Computed values

Calculations on a C atom (in C4H12NO3Si; bonded to H, N, O and C) of the adsorbed product of the step O-SiH2(NEt2)* + O3 → O-SiH2(NEtCHMe-OOOH)* (earlier: SiH2(NEt2)2 binds at O-H and loses NEt2 as HNEt2) on α-cristobalite SiO2(101) with 4.9 single silanols per nm² (coverage 0.61 per nm²) with r²SCAN ΔSCF on r²SCAN+rVV10 geometries (remark: not checked against measurements; the product may have lower forms) yield a C 1s binding energy shift relative to the C bonded to 2 H, N and C in SiH2(NEt2)2 vapor of 1.90 eV, an initial-state part of the C 1s shift (relative to C bonded to 2 H, N and C in gaseous SiH2(NEt2)2) of 2.58 eV and a final-state (screening) part of the C 1s shift (relative to C bonded to 2 H, N and C in gaseous SiH2(NEt2)2) of -0.68 eV. With PBEsol ΔSCF on r²SCAN+rVV10 geometries, we obtain for a C atom (bonded to 3 H and C; one of 2 alike) of intact adsorbed acetylacetone (enol) on clean silicon (111) surface with its 2×2 adatom–rest-atom reconstruction (adsorbed at a surface density of 0.65 × 10¹⁴ per cm²) (remark: not checked against measurements; the real surface's full reconstruction is left out; at best metastable, as a reacted form is lower) a carbon 1s core-level shift relative to C bonded to 3 H and C in acetylacetone vapour, averaged over 2 such atoms of -1.73 eV. With HSE06 ΔSCF on r²SCAN+rVV10 geometries, we obtain for a C atom (in C9H24HfN3; bonded to 3 H and N; one of 3 alike) of the adsorbed product of the step O-H* + Hf(NEtMe)4 → O-Hf(NEtMe)3* + HNEtMe on surface-hydroxylated m-HfO2(001) (7.6 OH_br/nm²) (adsorbed at a surface density of 0.95 × 10¹⁴ per cm²) (remark: not checked against measurements; the product may have lower forms) a C 1s CLS referenced to C bonded to 3 H and N in free Hf(NMeEt)4, average of 4 like atoms of -0.66 eV. Calculations on a C atom (in C4H10O2Sb; bonded to 2 H, O and C; one of 2 alike) of the adsorbed product of the step O-H* + Sb(OEt)3 → O-Sb(OEt)2* + EtOH on hydroxylated α-Al2O3(0001) surface with 15.3 bridging OH groups per nm² (adsorbed at a surface density of 0.73 × 10¹⁴ per cm²) with r²SCAN ΔSCF on r²SCAN+rVV10 geometries (remark: not checked against measurements; the product may have lower forms; less sure, as electrons probably drifted into a level that the hole pulls down) yield a core-level C 1s binding-energy shift (relative to C bonded to 2 H, O and C in gaseous Sb(OEt)3) of -1.37 eV and a final-state (screening) part of the C 1s shift (relative to C bonded to 2 H, O and C in gaseous Sb(OEt)3) of -0.74 eV.